Simulation summary

formula & space group & case & theory & remark & result \\
\hline
AsP & - & sheet & PBEsol & - & cell parameter a 4.411 Å; b 10.54 Å; nearest-neighbor distance averaged over all atoms 2.298 Å; vertical distance between the top and bottom atoms 2.387 Å \\
BaCr$_{3}$O$_{7}$ (barium chromium oxide) & Pmmn & - & PBE+U & - & formation energy per atom -2.2 eV per atom \\
Br2 P1 Pb2 Rb1 & P$\bar{6}$m2 & (0001)-plane biaxial strain: +2% & PBE & - & lowest ω$_{opt}$(Γ) (< 0 if imaginary) 26.07 cm-1 \\
MgSn$_{5}$O$_{6}$ (magnesium tin oxide) & P4mm & - & PBE+D3(BJ) & - & volume per atom 17 Å3/atom \\
Tl2Ba2CuO6 & I4/mmm & +2.25% biaxial strain in the (100) plane & PBE & doubtful & average in-plane stress (tensile positive) 2.643 GPa \\
BaPbZr2O6 & Pmm2 & +1.5% uniaxial strain along [001] & r2SCAN & - & m$_{e}$* 0.68 m_e \\
Ge4 Pb1 Si7 & Cm & - & PBEsol & - & lowest ω$_{opt}$(Γ) (< 0 if imaginary) 33.60 cm-1 \\
tetragonal Pb2HfNbO6 & P4/mmm & - & PBE & - & volume per atom 14 Å3/atom \\